Computed values

Crystal, Case, Method, Remark, Log10 of the uptake rate on Mo(110) over that on bare HfO2 (250 °C), Log10 of the uptake rate on Mo(110) over that on bare HfO2 (400 °C), Log10 of the uptake rate on Mo(110) over that on bare HfO2 (550 °C)
bare Mo(110) versus bare amorphous HfO2, "initial uptake of MoO2Cl2 with no inhibitor, under 10 Pa of precursor", transition-state theory on r²SCAN+rVV10 (no better than guessing on published processes), "this method missed its lab check on sticking probabilities; first steps on ideal surfaces, not a film's selectivity; one patch of a glass that a learned potential made; this approach missed its lab check on selectivity; uptake on Mo(110) may be too high; uptake on bare HfO2 may be too high", 0.0, 0.0, 0.0